Calculated properties

Calculations on TiAs2O6F2 (P-3m1) with r2SCAN+D3(BJ) yield an E_form of -2.06 eV per atom.